Calculated properties

MnFe2Ga3 (space group Cmmm), (131) surface by RPBE → adsorption energy of O by RPBE -0.05 eV